Simulation summary

With MS-B86bl, we obtain for ordered GaTe₀.₅S₀.₅ (space group P6̄m2) (P3m1 configuration, 0% heteroatomic pairs) (remark: doubtful: it includes the strain energy of another functional's geometry) an energy relative to the P63mc order of -0.009 meV/atom.

Calculations on ordered GaTe₀.₅Se₀.₅ (space group P3̄m1) (P3̄m1 configuration, 17% heteroatomic pairs) with rev-vdW-DF2 yield an energy relative to the P63mc order of 0.125 meV/atom.

Calculations on SbSeBr (space group P3m1) (P3m1 configuration, 38% heteroatomic pairs) with HSE06+D3(BJ) (remark: doubtful: it includes the strain energy of another functional's geometry) yield an energy relative to the P63mc order of 3.904 meV/atom.